DFT results

We ran r²SCAN on neutral V_As (site 1 of 7) in monoclinic Al8As7Sb (No. 8) (supercell size: 48 atoms) and found that its average displacement of first-nearest-neighbor atoms away from the defect site is -0.188 angstrom and its maximum host-atom displacement is 0.750 angstrom.
When neutral Y_Mg (next to 10 Mg and 2 Y) in hexagonal Mg14YSn (No. 187) (supercell size: 32 atoms) is calculated with r²SCAN, the average displacement of first-nearest-neighbor atoms away from the defect site is 0.047 angstrom and the maximum host-atom displacement is 0.152 angstrom.
When neutral V_O (next to 2 Co, 1 Fe and 1 Ni) in orthorhombic CoFeNiO4 (No. 74) (supercell size: 28 atoms) is calculated with r²SCAN (remark: doubtful: the run may have ended in a false, metastable or unconverged electronic or spin state), the average displacement of first-nearest-neighbor atoms away from the defect site is -0.013 angstrom and the maximum host-atom displacement is 0.174 angstrom.
We ran r²SCAN on neutral Pt_Al in hexagonal LaPt2Al3 (No. 191) (supercell size: 36 atoms) and found that its average displacement of first-nearest-neighbor atoms away from the defect site is 0.025 angstrom and its maximum host-atom displacement is 0.170 angstrom.
When neutral V_O (next to 3 Rh and 1 Zn) in rhombohedral MgRh3Zn2O8 (No. 166) (supercell size: 28 atoms) is calculated with r²SCAN, the average displacement of first-nearest-neighbor atoms away from the defect site is -0.033 angstrom and the maximum host-atom displacement is 0.069 angstrom.
When neutral Ge_Cd in tetragonal Ag2CdGeTe4 (No. 82) (supercell size: 32 atoms) is calculated with r²SCAN, the average displacement of first-nearest-neighbor atoms away from the defect site is 0.009 angstrom and the maximum host-atom displacement is 0.360 angstrom.
We ran r²SCAN on neutral V_Te in a sheet of InSiTe3 (supercell size: 30 atoms) (remark: doubtful: a label or description may not fit the structure that was computed) and found that its average displacement of first-nearest-neighbor atoms away from the defect site is -0.399 angstrom.
When a neutral Zr-on-Li antisite in LiZrPdIn (F-43m) (32-atom cell) is calculated with r²SCAN, the average displacement of first-nearest-neighbor atoms away from the defect site is 0.076 angstrom and the maximum host-atom displacement is 0.085 angstrom.
When neutral V_S (next to 2 Cd and 4 Mg) in orthorhombic Mg2Cd2S3Se (No. 65) (supercell size: 32 atoms) is calculated with r²SCAN, the average displacement of first-nearest-neighbor atoms away from the defect site is -0.176 angstrom and the maximum host-atom displacement is 0.954 angstrom.
When neutral V_Zr in trigonal Hf2ZrS4Te2 (No. 156) (supercell size: 36 atoms) is calculated with r2SCAN+D3(BJ), the average displacement of first-nearest-neighbor atoms away from the defect site is -0.054 angstrom and the maximum host-atom displacement is 0.395 angstrom.
When neutral V_Co (next to 6 Te) in rhombohedral Co3Te4 (No. 166) (supercell size: 28 atoms) is calculated with rVV10, the average displacement of first-nearest-neighbor atoms away from the defect site is 0.045 angstrom and the maximum host-atom displacement is 0.061 angstrom.
We ran r²SCAN on neutral Ca_Bi (next to 6 Bi, 4 Ca and 2 In) in tetragonal Ca2InBi5 (No. 139) (supercell size: 32 atoms) and found that its average displacement of first-nearest-neighbor atoms away from the defect site is -0.003 angstrom and its maximum host-atom displacement is 0.293 angstrom.